DFT results

Q: What does r²SCAN give for orthorhombic RhCo4RuMoTa in Amm2?
A: The average distance from Rh to its 12 nearest neighbors is 2.604 Å.

Q: What does r²SCAN give for monoclinic RhCo2Nb3 in Cm?
A: The average distance from Rh to its 12 nearest neighbors is 2.753 Å and the average distance from Co to its 12 nearest neighbors is 2.729 Å.

Q: What does PBEsol give for monoclinic Co6RhIr3Ru4 in Pm?
A: The average distance from Rh to its 12 nearest neighbors is 2.607 Å and the average distance from Ir to its 12 nearest neighbors is 2.622 Å.

Task: estimate the PBEsol result for Sc3Co2RhPt6 in C2/m.
Answer: average distance from Rh to its 12 nearest neighbors 2.760 Å and average distance from Co to its 12 nearest neighbors 2.748 Å